Computed values

| compound | space group | case | method | remark | electron band mass [m_0] |
|---|---|---|---|---|---|
| Cs3ZnBr5 | I4/mcm | biaxial ε∥ = -1.5%, (001) plane | DFT-LDA | - | 0.35 |
| Pb6SnS7 | R-3 | - | SCAN | doubtful: the gap is so narrow that the bands may be inverted | 0.14 |
| WMoSe4 | P-6m2 | biaxial ε∥ = +2.4%, (0001) plane | DFT-LDA | doubtful | 0.70 |
| Ge3SnO8 | C2/m | - | LDA+U | - | 0.20 |